Computed values

With r²SCAN, we obtain for sulvanite-type copper vanadium telluride an electronic permittivity by r2SCAN of 10.61. With r²SCAN, we obtain for CuBeGaSeS2 in No. 9 an electronic permittivity by r2SCAN of 6.97. With r²SCAN, we obtain for ordered GeTe0.25Se0.75 in No. 31 an electronic permittivity by r2SCAN of 29.97. Calculations on TaVO5 in Pnma with r²SCAN yield an electronic permittivity by r2SCAN of 4.38. With r²SCAN, we obtain for In5P8S5 in C2 an electronic permittivity by r2SCAN of 7.71. Calculations on HfGe2MoTe3O2F16 in No. 5 with r²SCAN yield an electronic permittivity by r2SCAN of 3.20. With r²SCAN, we obtain for HgCd2F6 in No. 174 an electronic permittivity by r2SCAN of 3.20. With r²SCAN, we obtain for BeAl2Si2O8 in No. 142 an electronic permittivity by r2SCAN of 2.99. With r²SCAN, we obtain for Ba2AlSbS5 in No. 62 an electronic permittivity by r2SCAN of 5.26. Calculations on K4Li3Tl2Ga3F18 in R-3m with r²SCAN yield an electronic permittivity by r2SCAN of 2.37. With r²SCAN, we obtain for Cs2Rb2PdTe2Cl2 in No. 63 an electronic permittivity by r2SCAN of 4.98. Calculations on SrMg2AlN3 in No. 58 with r²SCAN yield an electronic permittivity by r2SCAN of 5.08. Calculations on Ba6Cd2As2S5 in No. 166 with r²SCAN yield an electronic permittivity by r2SCAN of 6.06. Calculations on Ca2CuGa3P4 in No. 160 with r²SCAN yield an electronic permittivity by r2SCAN of 10.71. With r²SCAN, we obtain for Dy2MgHfO6 in P21/c an electronic permittivity by r2SCAN of 4.05. With r²SCAN, we obtain for silicon dioxide in No. 12 an electronic permittivity by r2SCAN of 2.17. Experiment gives SiO2 (amorphous) an electronic permittivity of 2.098 (extrapolated from visible refractive index, refractive index dispersion). With r²SCAN, we obtain for Tl6Ti2O7 in No. 148 an electronic permittivity by r2SCAN of 6.55. With r²SCAN, we obtain for RbCu2PaS4 in No. 12 an electronic permittivity by r2SCAN of 6.05. Calculations on SiS2F12 in No. 148 with r²SCAN yield an electronic permittivity by r2SCAN of 2.12. Calculations on AgCu2VTe4 in No. 111 with r²SCAN yield an electronic permittivity by r2SCAN of 9.30. With r²SCAN, we obtain for Al4SiO8 in No. 12 an electronic permittivity by r2SCAN of 2.91. With r²SCAN, we obtain for chalcopyrite CdSiAs2 in I-42d an electronic permittivity by r2SCAN of 11.38. In experiments on it, the electronic permittivity is 11.6 (in the basal plane). With r²SCAN, we obtain for Li4Ca3Si2N6 in No. 15 an electronic permittivity by r2SCAN of 4.64. With r²SCAN, we obtain for MgTiGe3O9 in P-1 an electronic permittivity by r2SCAN of 4.21. With r²SCAN, we obtain for TCP in No. 166 an electronic permittivity by r2SCAN of 3.03. Calculations on ordered In0.5Ga0.5F2 in No. 62 with r²SCAN yield an electronic permittivity by r2SCAN of 2.80. Calculations on Na3Bi3Se4S2 in No. 164 with r²SCAN yield an electronic permittivity by r2SCAN of 8.78. With r²SCAN, we obtain for Mg7Be15In2Te24 in No. 1 an electronic permittivity by r2SCAN of 7.26. Calculations on Bi2SiO5 in Cmc21 with r²SCAN yield an electronic permittivity by r2SCAN of 4.61. With r²SCAN, we obtain for ZnBe3Se4 in Pmn21 an electronic permittivity by r2SCAN of 5.78. Calculations on Sr5Ca2Mg4O5N4 in No. 160 with r²SCAN yield an electronic permittivity by r2SCAN of 4.25. Calculations on Yb2ScTaO6 in No. 146 with r²SCAN yield an electronic permittivity by r2SCAN of 10.50.